First-principles data

[r²SCAN] V2Fe3Ni9P7 (P-6): mass density = 7.08 g/cm^3, energy relative to competing phases = 28 meV atom⁻¹, cohesive energy = 4.77 eV/atom, density of states at the Fermi level = 0.30 per eV per atom
[r²SCAN] Mn3Ni2PtSb3 (P3m1): mass density = 8.62 g/cm^3, energy relative to competing phases = 10 meV atom⁻¹, cohesive energy = 4.04 eV/atom, density of states at the Fermi level = 0.29 per eV per atom
[r2SCAN+rVV10] RbTlSe (P3m1, trigonal): mass density = 5.65 g/cm^3, cohesive energy = 2.81 eV/atom
[r2SCAN+D4] SeOBr2 (Pmn21): mass density = 3.85 g/cm^3, energy relative to competing phases = 19 meV atom⁻¹; vs lab value: SeOBr2 (monoclinic, P21): density = 3.5 g/cm³
[PBE] NaAu3Ga2 (P6/mmm, hexagonal): mass density = 10.17 g/cm^3, energy relative to competing phases = 34 meV atom⁻¹, cohesive energy = 2.85 eV/atom, density of states at the Fermi level = 0.28 per eV per atom
[r²SCAN] Li3MgPd4Bi2 (R3m, rhombohedral): mass density = 8.58 g/cm^3, energy relative to competing phases = 93 meV atom⁻¹, cohesive energy = 3.18 eV/atom, density of states at the Fermi level = 0.39 per eV per atom
[r²SCAN] Cs2PbTa2O7 (Fmm2, orthorhombic): mass density = 7.97 g/cm^3, energy relative to competing phases = 19 meV atom⁻¹, cohesive energy = 5.90 eV/atom
[r²SCAN] CrPSe3 (Cmc2_1, orthorhombic): mass density = 4.59 g/cm^3, energy relative to competing phases = 29 meV atom⁻¹, cohesive energy = 3.34 eV/atom